DFT results

formula	symmetry	system	method	remark	result	measured
Cd₂CuS₄Zn	I4̄2m, tetragonal	-	r2SCAN	-	density 4.60 g/cc; energy above the convex hull of competing phases 83 meV atom⁻¹; cohesive energy 3.06 eV atom⁻¹	-
GaIn₄Mg₁₀Na₅Te₂₀	P2₁, monoclinic	(101) slab	r2SCAN+rVV10	-	surface energy 0.39 J/m²	-
GeRu₂Si	Fm3̄m, cubic	-	r2SCAN	-	cell volume per atom 13.0 Å³ per atom	-
Au₃Cu₆Si	C2/m, monoclinic	(001) slab	r2SCAN	-	work function 4.87 eV	-
valentinite (O₃Sb₂)	-	-	G0W0 from r2SCAN (with r2SCAN's spin-orbit coupling added)	-	minimum vertical band gap from one-shot GW with spin-orbit coupling 3.49 eV; calculated G0W0+SOC direct–fundamental gap difference 0.00 eV	-
ZrSi2-type Ge₂Hf	-	-	r2SCAN	-	calculated band gap Eg 0.00 eV	band gap 0 eV (a metal, no gap)
CoI₁₈Pb₈Tb₁₈	P3̄m1, trigonal	-	r2SCAN+rVV10	4f moments left out; the magnetic order is undecided	maximum on-site magnetic moment 0.82 μB; μ_0M_s 0.00 T; spin polarization ratio at the Fermi energy (absolute value) 0.00 %; min(E_non-FM) − EFM -3 meV per magnetic atom	-
F₆LaPbRb	Imm2, orthorhombic	-	r2SCAN+U	-	cell volume per atom 17.9 Å³ per atom	-
B₄Mg₂Sc₃	P3̄m1, trigonal	-	r2SCAN	-	density 2.90 g/cc; energy above the convex hull of competing phases 11 meV atom⁻¹; cohesive energy 5.08 eV atom⁻¹; total DOS at the Fermi energy 0.53 per eV per atom	-
MnRu₂Ta	Fm3̄m, cubic	-	r2SCAN	-	maximum on-site magnetic moment 3.83 μB; μ_0M_s 0.00 T; spin polarization ratio at the Fermi energy (absolute value) 0.00 %; min(E_non-FM) − EFM -6 meV per magnetic atom	-
Hg₂Li	P6/mmm, hexagonal	-	r2SCAN	-	magnetic moment per atom 0.00 μ_B/atom	-
Ca7N10	C2/m	-	r2SCAN	-	maximum on-site magnetic moment 0.29 μB; μ_0M_s 0.00 T	-